{"compound": "Co3NiC2", "space_group": "No. 6", "method": "RPBE", "DOS within ~0.2 eV of E_F [states/eV per atom]": 0.694}